First-principles data

- MgZn5Se6 (R3): r²SCAN electron effective mass 0.14 m_e